{"compound": "gaseous Hf(CH3N(CH3)NH)I3", "method": "ωB97X-D3(BJ)", "molecular dipole moment [D]": 5.94}